Simulation summary

CsSn2Br5 (I4/mcm) by r²SCAN+rVV10 => mass density 4.73 g cm⁻³, energy relative to competing phases -21 meV atom⁻¹, atomization energy per atom 3.07 eV/atom
LiI·H2O (Imma, #74), ion: Li, by: vacancy, directions: 3 by r²SCAN (on a learned potential's structures, which DFT didn't relax again where its forces were small, with any size correction from that potential's own relaxations) => activation barrier for lithium vacancy migration in three dimensions 0.34 eV
copper bromide (CuBr) (P6_3/mmc, #194), (0001) facet by r²SCAN+rVV10 => semi-local DFT electron affinity (EA) 4.62 eV, ionization potential (semilocal DFT) 5.46 eV
Si: the Si(001) surface with 3 N and 2 H added, structure 59ba16 by our DFT code (PBEsol) => E − E_start -0.69 eV
intermetallic NbGa2 (Pnma, #62) by r2SCAN => ΔH_f -0.38 eV/atom
lithium molybdenum oxide (Li4MoO5) (P-1, #2) by r2SCAN => energy gain on self-trapping of an excess electron 0.68 eV, electron polaron level below the CBM 1.65 eV, depth of the self-trapped electron level on Mo 1.65 eV
intermetallic TiNbPt6 (P-6m2, #187), ISPIN = 1 by r2SCAN => volume 15.4 Å^3/atom
titanium niobium germanide (Ti5Nb5Ge6) (P-6, #174) by r2SCAN => ΔH_f -0.61 eV/atom
LiPt2Al (Fm-3m), (110) surface by PBE => surface formation energy 1.28 J/m2
lanthanum iridium phosphide (LaIr2P2) (P4/nmm, #129) by r2SCAN => ΔH_f -1.14 eV/atom
yttrium hydride (YH3) (P6_3/mmc, #194), (0001) facet by r²SCAN+rVV10 => surface formation energy 0.73 J/m2
nickel gallium germanide (Ni4GaGe3) (R3, #146) by r2SCAN => mass density 8.65 g cm⁻³, energy relative to competing phases 118 meV atom⁻¹, atomization energy per atom 4.32 eV/atom, electronic DOS g(E_F) 0.46 per eV per atom
SnSe grown at 570 °C (anion share 1) with Li at a doping level of 10^19.41 cm⁻³ by our DFT code (r²SCAN) => log₁₀ of the free-hole density n_h in cm⁻³ 20.18, base-10 logarithm of the compensating charge per cubic centimeter 14.53, log₁₀ of the solubility C_sol in cm⁻³ 20.21, dopant supersaturation -0.172 eV
Ti2SnN (P63/mmc) by r2SCAN => calculated band gap E_g 0.00 eV
LiAlSi2N4 (I-42m, #121) by r2SCAN => calculated band gap E_g 3.79 eV
GaSb doped to 10^20.05 cm⁻³ with magnesium, grown at 700 °C in 10^−1 bar of hydrogen with the anion chemical potential a fraction 0.7 of the way from the anion-poor to the anion-rich limit, and subsequently annealed at 400 °C by VASP (PBEsol with hybrid band edges) => log₁₀ of the free-hole density n_h in cm⁻³ 19.88, thermal ionisation energy of the acceptor 0.0102 eV, base-10 logarithm of the compensating charge per cubic centimeter 19.12, log₁₀ of the solubility C_sol in cm⁻³ 19.48, dopant supersaturation 0.194 eV
intermetallic PaCu4Al8 (I4/mmm, #139) by r2SCAN => ΔH_f -0.27 eV/atom
HO–Si(NH)–O–Si–CH3 surface dimer at +1.5% strain by r²SCAN ΔSCF with a full core hole => N 1s CLS -1.01 eV, Si 2p XPS shift of the right-hand atom 1.18 eV
Ba2CdCl2F4 (Ccce, #68) by r²SCAN+rVV10 => mass density 5.02 g cm⁻³, atomization energy per atom 4.58 eV/atom
threefold O beside Sn and Ti in HfO2 at Δμ(O) = −3 eV by VASP (PBEsol, Makov-Payne) (remark: Fermi level 2 eV below the conduction edge) => formation energy E_f 0.728 eV
Li2ZrN2 (P-3m1), (0001) surface by r²SCAN+rVV10 => IP 2.50 eV
intermetallic SrYPd2 (R3, #146), hydrogen in an interstitial position by LDA => E_bind (single H interstitial) 0.82 eV, change in cell volume induced by one extra hydrogen atom -5.9 Å^3, change in total magnetic moment of the cell on adding one H atom 0.00 μ_B
GaAs with 40% GaP, doped with 10^19.9 cm⁻³ Be, grown at 600 °C with anion share 0.4 by our DFT code (r²SCAN) => log₁₀ of the free-hole density n_h in cm⁻³ 19.90, base-10 logarithm of the compensating charge per cubic centimeter 15.53, log₁₀ of the solubility C_sol in cm⁻³ 19.92, dopant supersaturation -0.00816 eV
uranium iron silicide (UFe2Si2) (I4/mmm, #139), (103) facet by RPBE (remark: relaxed again to a c axis 6% shorter than its try's) => energy of adsorption of CO (GGA-RPBE) -0.65 eV